DFT results

| Crystal | Symmetry | Functional | Remark | Computed band gap [eV] |
|---|---|---|---|---|
| La1 Se4 Sr1 Y1 | I2_12_12_1 | HSE06 | - | 2.5 |
| Cs4 Ge1 Te4 | P-43n | r2SCAN+rVV10 | - | 1.8 |
| Hg3 O2 | Cc | HSE06 | - | 2.0 |
| Ca4Pd3Ag | Im-3m | r2SCAN | - | 0.0 |
| BeWSiO6 | P312 | DD-r2SCANH with spin-orbit coupling | - | 3.9 |
| Ba1 Nb1 O6 Ta1 | P2/m | r2SCANh | - | 3.9 |
| Cs1 I3 Sr1 | Cmcm | HSE06 | - | 4.8 |
| Cs2 Mg1 O6 P2 | R-3m | evGW0 | - | 8.1 |
| Pr1 Rb1 Se4 | I4/mcm | r2SCAN+rVV10 | 4f levels left out | 0.9 |
| Sr4TlPb3 | Im-3m | r2SCAN | - | 0.0 |
| Ag1 Au1 Ga2 Te4 | I-4 | HSE06+D3 | - | 0.9 |
| Ga1 La1 O6 Te1 | P312 | r2SCAN | - | 4.0 |
| Br4 Ca3 Mg1 Se1 Te1 | R3m | HSE06+D3 | - | 3.1 |
| As12 Ba1 Cs11 Y1 Zr5 | P1 | r2SCAN | - | 1.1 |
| Bi1 C4 Li4 | R-3m | PBEsol | - | 0.0 |
| Ag1 Ga1 Hg1 Te3 | Cm | HSE06 | - | 0.3 |